Simulation summary

Task: estimate the rev-vdW-DF2 with spin-orbit coupling result for a HfSe2 monolayer on a polar CuInP2Se6 monolayer (√3×√3 on 1×1 cells, rotated by 30°, the polar layer strained to fit, as the polar layer's dipole switches from away from HfSe2 to toward it) (remark: not checked against measurements).
Answer: shift in VB offset, HfSe2 VB top minus polar-layer VB top -0.248 eV, change in ΔEC (EC of HfSe2 minus EC of the polar layer) -0.294 eV and relative electrostatic potential shift ΔV_avg (HfSe2 atomic-site average minus polar-layer atomic-site average) 0.264 V

Q: What does HSE06 on r2SCAN+rVV10 geometries give for a van der Waals heterostructure of monolayer SnS2 on polar monolayer Ga2Se3 (α-In2Se3 structure) (commensurate 1×1 on 1×1 cell with the polar layer strained, on reversal of that layer's dipole to point toward SnS2 instead of away) (remark: not checked against measurements; rough, as the gap is nearly or fully closed)?
A: The shift in VB offset, SnS2 VB top minus polar-layer VB top is -1.428 eV, the change in ΔEC (EC of SnS2 minus EC of the polar layer) is -1.372 eV and the relative electrostatic potential shift ΔV_avg (SnS2 atomic-site average minus polar-layer atomic-site average) is 1.386 V.